r²SCAN gives ZrTe [No. 187] a calculated energy band gap of 0.0 eV.